formula	symmetry	system	method	remark	result
gaseous GaHF2	-	-	HSE06-D3(BJ)//r2SCAN+rVV10	only r2SCAN+rVV10 has a lab check's verdict	dimerisation energy (per dimer, negative if bound) -1.68 eV
bare Si(100), with buckled dimers (p(2×2))	-	band of the Si-Cl stretch of Cl bonded to Si (mixed with the motion of the slab's own bonds; one mode per cell) at the reacting site after the step MoO2Cl2 → MoO2Cl* + Cl*, 1.2 nm² cell	r2SCAN+rVV10	the product may have lower forms	harmonic wavenumber 533 cm-1
SrTiO3 (perovskite, 8 f.u. cell, 1 Zr in place of Ti)	-	stress-free, space group R3, pseudocubic axes a ≤ b ≤ c	PBEsol on r2SCAN+rVV10 geometries	this method missed its lab check	optical permittivity along a 5.81; optical permittivity along b 5.81; optical permittivity along c 5.81
the reaction C2H6* → C2H5* + H* on Si-terminated tetragonal MoSi2(112)	-	-	harmonic transition-state theory on r2SCAN+rVV10//rev-vdW-DF2	the same calculation in rev-vdW-DF2 missed its lab check on barriers	log10 of the forward rate constant in s⁻¹ (200 °C) -1.6; log10 of the forward rate constant in s⁻¹ (300 °C) 0.7; log10 of the forward rate constant in s⁻¹ (400 °C) 2.2; log10 of the backward rate constant in s⁻¹ (300 °C, per site at unit coverages) -6.4; log10 of the reaction probability per collision from the gas (300 °C) -11.3
amorphous TiO2 surface bearing 4.1 OH groups per nm²	-	HfCl4 adsorbed on a full inhibitor layer of acetylacetone (enol) (bound by Hacac + OH* → C5H7O2* + H2O; 2.0 per nm²), less one molecule per cell,, at a gas pressure of 10 Pa, in a 1.46 nm² simulation cell	transition-state theory on optB88-vdW//r2SCAN+rVV10	not checked against measurements; a better pose may have been missed; one patch of a glass that a learned potential made; with estimated vibrations	log10 of the equilibrium fractional coverage by the intact molecule, ignoring reactions (250 °C) 0.0
CHNH* → CH* + NH* on Ni-terminated δ-Ni2Si(100) (b < a < c)	-	-	r2SCAN+rVV10//rev-vdW-DF2	the same calculation in rev-vdW-DF2 missed its lab check	activation barrier from the adsorbed reactant 1.39 eV
gas-phase reaction Ru(C2H4)(CO)4 → Ru(CO)4 + C2H4	-	-	PBE0-D3(BJ)	this method missed its lab check	bond dissociation enthalpy at 298 K 127.2 kJ/mol; reaction entropy at 298 K and 1 bar 171 J/(mol K)
hexagonal La2O3	P-3m1	Sc on La's site, in its lowest form at each charge	hybrid DFT (HSE06)	the supercell may bias an open shell's anisotropy; not checked against measurements	transition level above the valence band top at a hydrostatic volume change of -1.5% (+1/0) 0.541 eV; transition level above the valence band top at a hydrostatic volume change of +1.5% (+1/0) 0.599 eV; transition level above the valence band top at -2% biaxial strain in the (001) plane (+1/0) 0.443 eV; transition level above the valence band top at +2% biaxial strain in the (001) plane (+1/0) 0.588 eV; transition level above the valence band top at -1% strain under uniaxial stress along [100] in the most favourable orientation (+1/0) 0.531 eV; transition level above the valence band top at +1% strain under uniaxial stress along [100] in the most favourable orientation (+1/0) 0.569 eV
Al (aluminium)	Fm-3m	Co on a lattice site (CoAl), supercell size: 108 sites	DFT (r2SCAN)	-	Bader charge of Co -1.22 e; shortest Co-Al distance 2.74 Å; displacement of Co off the lattice site 0.00 Å; coordination number of Co 12; relaxation volume -12.4 Å³; isotropic value of the elastic dipole tensor -7.2 eV
clean Ge(001)-2x1	-	neutral P atom on Ge's site, 1.28 nm² slab cell	HSE06-D3(BJ)//r2SCAN+rVV10	r2SCAN+rVV10 missed its lab check	segregation energy from the ninth atomic layer to the top atomic layer (negative if favourable) -0.81 eV; segregation energy from the ninth atomic layer to the second atomic layer (negative if favourable) -0.61 eV; segregation energy from the ninth atomic layer to the third atomic layer (between the dimer rows) (negative if favourable) -0.18 eV; segregation energy from the ninth atomic layer to the third atomic layer (under a dimer row) (negative if favourable) -0.69 eV; segregation energy from the ninth atomic layer to the fourth atomic layer (between the dimer rows) (negative if favourable) -0.18 eV; segregation energy from the ninth atomic layer to the fourth atomic layer (under a dimer row) (negative if favourable) -0.58 eV
interstitial H near the a-Al2O3/a-InGaZn4O7 interface	-	1.5 Å from interface 2 in a-Al2O3, bonded to 1 O for q = +1 and to 2 Al for q = -1	hybrid DFT (HSE06)	one site in one model; a metastable level; this method missed its lab check	transition level above valence band of amorphous InGaZn4O7 (0/-1) 1.51 eV; transition level below conduction band of amorphous InGaZn4O7 (0/-1) 0.96 eV; transition level above valence band of amorphous Al2O3 (0/-1) 1.53 eV; transition level below conduction band of amorphous Al2O3 (0/-1) 3.91 eV
Cu	Fm-3m	F-P pair (F on Cu's site and P on Cu's site), 108-site supercell	DFT (r2SCAN)	this method missed its lab check on indium's pairs in Cu and Ag; the two sharing one site, which wasn't tried, may be lower	binding energy (of the most stable configuration found, positive if they attract) 0.313 eV